Calculated properties

GaAl7P3As5 [No. 6], Zn at the Al position (site 6 of 7), substituted fraction x = 1/14 by HSE (remark: doubtful: the run may have ended in a false, metastable or unconverged electronic or spin state) -> calculated widest gap near the Fermi level 1.674 eV